Simulation summary

The Bi_Sn defect (site 2 of 3) in trigonal Ge3 Se5 Sn3 Te1 (space group P3m1) (1 of 9 replaced) was studied in r²SCAN, where its substitution energy equals 0.90 eV. Within MS1, Zn substituting for Tl in Tl2CrFeF6 (space group I4/mmm) (1 in 6) (remark: doubtful: it includes the strain energy of another functional's geometry) is found to have a substitution energy of 1.70 eV. The P_Te defect in monoclinic Cs2 Pb1 Te2 (space group C2/c) (1 of 12 replaced) was studied in GGA-PBEsol, where its substitution energy equals 1.96 eV. The S_O defect in tetragonal Lu2 O4 Sr1 (space group I41/amd) (1 of 16 replaced) was studied in r²SCAN, where its substitution energy equals 2.70 eV. The Br_Te defect in tetragonal Co2 Cu1 Te4 (space group I41/amd) (1 of 16 replaced) was studied in MACE-MPA-0 (machine-learned potential), where its substitution energy equals 0.09 eV. Within GGA-PBEsol, the P_S defect (site 3 of 5) in rhombohedral Mg1 Pb2 S5 Sn2 (space group R3m) (1 of 15 replaced) is found to have a substitution energy of 1.60 eV. Within optB88-vdW, the Ge_Sn defect in tetragonal Rh1 Sn2 (space group I4/mcm) (1 of 16 replaced) (remark: doubtful: it includes the strain energy of another functional's geometry) is found to have a substitution energy of 0.13 eV. Within PET-OMat-S (machine-learned potential), Ga substituting for Ni (next to 7 Al, 1 Cu and 6 Ni) in Ni6CuAl5 (space group C2/m) (1 in 12) is found to have a substitution energy of 1.25 eV. The Mo_Nb defect in monoclinic Fe2 Nb8 Pd1 Sb4 (space group C2) (1 of 16 replaced) was studied in PET-OMAD-S (machine-learned potential) (remark: doubtful), where its substitution energy equals 0.52 eV. The Se_As defect (site 1 of 3) in orthorhombic As5 In8 N3 (space group Pmm2) (1 of 10 replaced) was studied in GGA-PBEsol, where its substitution energy equals -0.81 eV. Cl substituting for Se (site 3 of 4) in TaMo3Se8 (space group Pmm2) (1 in 16) was studied in rVV10, where its substitution energy equals 0.05 eV. Within r²SCAN, the Sn_Ge defect (site 1 of 2) in rhombohedral Ge2 Sr1 (space group R-3m) (1 of 16 replaced) is found to have a substitution energy of 0.00 eV. Within r²SCAN+rVV10, the Sn_Si defect (site 2 of 3) in tetragonal Ge2 Si3 (space group I-4m2) (1 of 18 replaced) (remark: doubtful: it includes the strain energy of another functional's geometry) is found to have a substitution energy of 0.48 eV. Within r²SCAN-L, the Tl_Ga defect in orthorhombic Au1 Ga1 Sn1 Zr1 (space group Pmmm) (1 of 8 replaced) (remark: doubtful: it includes the strain energy of another functional's geometry) is found to have a substitution energy of 0.93 eV. Within optB88-vdW, the Ga_Si defect (next to 3 Ge and 1 Si) in monoclinic Ge3 Si1 (space group C2) (1 of 6 replaced) (remark: doubtful: it includes the strain energy of another functional's geometry) is found to have a substitution energy of 0.24 eV. Within HSE, the W_V defect (site 2 of 2) in trigonal C6 Nb1 Ta3 V2 (space group P3m1) (1 of 8 replaced) is found to have a substitution energy of 1.13 eV.